Q: What does DFT-r2SCAN give for CoPt(13-2) surface (C2/m)?
A: The surface energy per unit area is 1.85 J/m².

Q: What does DFT-r2SCAN give for the (010) surface of Mg3Zn8SiTe12 (P1)?
A: The surface energy per unit area is 0.18 J/m².

Task: estimate the DFT-r2SCAN result for Zr21Si6C6N22(0001) surface (P-3m1).
Answer: surface energy per unit area 2.96 J/m²

Q: What does DFT-r2SCAN give for CuAl2PN4(102) surface (I-4)?
A: The surface energy per unit area is 2.25 J/m².

Task: estimate the DFT-r2SCAN result for the (001) surface of TiW4C5 (Amm2).
Answer: surface energy per unit area 3.13 J/m²

Q: What does DFT-r2SCAN give for chalcopyrite BeSiN2(110) surface (I-42d)?
A: The surface energy per unit area is 2.72 J/m².

Q: What does DFT-r2SCAN give for NiZnSi(100) surface (F-43m) (spin-restricted)?
A: The surface energy per unit area is 1.35 J/m².

Task: estimate the r2SCAN+rVV10 result for RaSnAs2(111) surface (I4/mcm).
Answer: surface energy per unit area 0.63 J/m²